Calculated properties

crystal & symmetry & case & functional & remark & base-10 logarithm of the number of vacancies per host atom needed to bind half of the fluorine atoms at 100 °C & base-10 logarithm of the number of vacancies per host atom needed to bind half of the fluorine atoms at 400 °C & base-10 logarithm of the number of vacancies per host atom needed to bind half of the fluorine atoms at 800 °C \\
\hline
trigonal Al3Ni2 & P-3m1 & fluorine trapped by the aluminum vacancy, lowest-energy Al site & r2SCAN+rVV10 on rescaled r2SCAN geometries & not checked against measurements; includes the vacancy's move to another kind of site & -11.2 & -6.5 & -4.4 \\